DFT results

clean monoclinic ZrO2(-111) slab, C atom (bonded to O and Co, and to O of the surface) of intact adsorbed CoCp(CO)2, areal coverage of 0.75 per square nanometer by r2SCAN on r2SCAN+rVV10 geometries -> Bader charge of C (ground state) 1.28 e